Simulation summary

## amorphous InGaZnO₄ with a low mass density of 5.53 g cm⁻³, O atom (bonded to 1 In, 1 Ga and 2 Zn; 3.87 Å from the defect) at interstitial H (charge -1; as H on metal; nearest metals Ga at 1.7 Å, Ga at 2.0 Å, Zn at 2.9 Å, Ga at 2.9 Å and Ga at 3.4 Å)
LAK on r2SCAN geometries results
remark: such values missed their lab check; a learned potential made the glass; usually not the lowest form at this charge; includes a lasting rearrangement of the glass
C_Q(¹⁷O): -1.48 MHz